First-principles data

crystal	space group	case	functional	lowest Γ-point phonon frequency excluding acoustic modes (imaginary reported as negative) [cm-1]
ordered W₀.₅Mo₀.₅Se₂	P6̄m2	-2% isotropic strain within the (0001) plane	rev-vdW-DF2	24.97